DFT results

Calculations on the vacancy–tin complex (VO–SnGa) in ZnGaInO$_4$ [P2/m] (no cation disorder, O site with first shell of 2 Ga + 2 Zn at mean distance 1.99 Å, net spin moment 1 μB in charge state +2 and 0 μB in charge state +1) with HSE06 + one-dimensional multiphonon theory (remark: one charge is never the lowest (negative U); the pair isn't bound at some charges; other routes probably dominate; such values missed their lab check badly, and real capture can be far faster) yield a direct multiphonon hole capture cross-section at 150 K, charge state +1 of 8.9e-21 cm², a direct multiphonon hole capture cross-section at 450 K, charge state +1 of 1.8e-19 cm², a direct multiphonon rate coefficient for hole capture at T = 300 K into the defect with initial charge q = +1 of 6e-13 cm³/s and a local Arrhenius activation energy of the cross-section for capturing a hole at charge +1, near 300 K of 0.06 eV.